Within PBEsol ΔSCF on r²SCAN+rVV10 geometries, a surface Zn atom (bonded to 3 O, and to S of the adsorbate; 1.5 Å below the adsorbate-free surface's top heavy atom; one of 2 alike) beside reacted EtSH (split into C2H5S (on Zn) and H (on O)) on clean amorphous InGaZnO4 surface (adsorption density 0.86 nm⁻²) (remark: its lab check passed, but had no case like this; one small patch, and a learned potential made the glass; its calibration, in a metal, may not carry over; other products may be lower) is found to have a core-level Zn 2p3/2 binding energy (from the vacuum level of the adsorbate-free surface, calibrated to one measured line) of 1027.18 eV.

A surface Zn atom (bonded to 4 O; 1.2 Å below the adsorbate-free surface's top heavy atom; one of 3 alike) beside reacted SiCl4 (split into Cl3Si (on O) and Cl (on Zn)) on hydroxylated (0001) surface of wurtzite ZnO with 5.6 bridging OH groups per nm² (adsorption density 0.92 nm⁻²) was studied in HSE06 ΔSCF on r²SCAN+rVV10 geometries (remark: its lab check passed, but had no case like this; the slab has an unscreened polarization field; the slab's own field lowers the top's lines by roughly 0.2 eV against the substrate's; its calibration, in a metal, may not carry over; other products may be lower), where its core-level Zn 2p3/2 binding energy (from the vacuum level of the adsorbate-free surface, calibrated to one measured line) equals 1024.68 eV.